Computed values

[HSE06 hybrid DFT] Mn2Co2Ni3 (Cmmm) (remark: not the ground state): calculated band gap = 0.0 eV
[r2SCAN+D3(BJ)] ZrTeS4 (P2/m): bulk modulus = 35 GPa